DFT results

When gaseous Re(O)Me (name: methyloxorhenium) is calculated with PBE0-D3(BJ)//ωB97X-D3(BJ) (remark: the singlet is spin-contaminated, so the true gap is probably about twice this), the singlet energy relative to the triplet (without ZPE) is 0.28 eV.
We ran HSE06 ΔSCF on r2SCAN+rVV10 geometries on an N atom (in AlClH2N; bonded to 2 H and Al; accepting an H bond from O) of the adsorbed product of the step O-AlCl2* + NH3 → O-AlCl(NH2)* + HCl (earlier: AlCl3 monomer binds at O-H and loses Cl as HCl) on α-cristobalite SiO2(101) with 4.9 single silanols per nm² (coverage 0.61 per nm²) (remark: its lab check passed, but had no case like this; the product may have lower forms) and found that its binding energy Eb of the nitrogen 1s level with respect to the vacuum level of the surface without adsorbates (calibrated to one measured line) is 404.26 eV.